Calculated properties

When orthorhombic BaSi₂ is calculated with DFT-HSE06, the computed bandgap energy is 1.28 eV. When it is measured, the band gap is 1.3 eV (orthorhombic, BaSi2 type, 300 K, indirect; one of two listed values). We ran G0W0 with spin-orbit coupling on AlNbO4 (P2/c) and found that its computed bandgap energy is 5.33 eV.